Task: estimate the r2SCAN+rVV10 result for RbRhBi3 (space group P21/m).
Answer: modulus of rigidity 11 GPa and modulus of elasticity in tension 29 GPa

Q: What does r2SCAN with the coupling to phonons give for tetragonal Al$_3$ZnLa (space group No. 107)?
A: The linear specific heat coefficient γ$_{el}$ (r2SCAN, incl. any SOC correction) is 3.73 mJ/(mol K²).

Q: What does DFT-r2SCAN give for monoclinic VZrO$_4$ (space group No. 13) (remark: the magnetic order is undecided)?
A: The largest atom-resolved magnetic moment is 0.76 μ_B, the J$_s$ is 0.19 T and the magnetic energy difference ΔE = E$_{other}$ − E$_{FM}$ (lowest-energy other order) is -1 meV per magnetic atom.

Q: What does DFT-r2SCAN give for tetragonal RhMg$_2$Er$_2$ (space group No. 139)?
A: The mass density is 6.98 g/cm3, the energy relative to the most stable decomposition products is 19 meV per atom and the electronic DOS g(E$_F$) is 0.63 per eV per atom.

Q: What does DFT-r2SCAN give for Y2MgIr2 (space group Immm)?
A: The E$_{form}$ is -0.8 eV/atom.

Task: estimate the r2SCAN+rVV10 result for zinc-blende CdTe.
Answer: lowest optical phonon frequency ω$_{opt}$(Γ) 140 cm-1, highest Γ-point phonon frequency including LO–TO splitting 166 cm-1 and mean infrared-active phonon frequency 140 cm-1

Task: estimate the Boltzmann equation in r2SCAN result for tetragonal Ta$_2$FeO$_6$ (space group No. 136).
Answer: proportion of κ$_L$ due to wave-like phonon tunnelling at 300 K (Boltzmann equation, r2SCAN) 10.82 % and mean relative phonon linewidth at 300 K (r2SCAN) 3.2 %

Q: What does DFT-r2SCAN give for the (101) facet of monoclinic GaBeCuSe$_3$ (space group No. 9)?
A: The surface energy per unit area is 0.4 J/m^2.

Task: estimate the DFT-r2SCAN result for the (113) facet of orthorhombic NiMoB$_2$ (space group No. 62) (NM calculation).
Answer: surface energy per unit area 2.7 J/m^2

Q: What does DFT-r2SCAN give for orthorhombic MoOF$_3$ (space group No. 63)?
A: The mass density is 4.39 g/cm3, the energy relative to the most stable decomposition products is -22 meV per atom and the crystal binding energy relative to isolated atoms is 4.81 eV/atom.

Task: estimate the DFT-HSE06 result for Li2MgGeTe4 (space group I-42m).
Answer: E$_{form}$ -0.7 eV/atom

Q: What does r2SCAN+rVV10 give for orthorhombic Sc$_3$BO$_6$ (space group No. 62)?
A: The pressure derivative of the average refractive index (dn/dP) is 0.46 10⁻³ per GPa, the maximum stress-optic coefficient is 4.96 per TPa, the highest AO figure of merit for longitudinal acoustic waves is 0.26 10⁻¹⁵ s³/kg and the max. Brillouin FOM (n⁷p²/ρv) is 37.5 10⁻⁹ m² s/kg.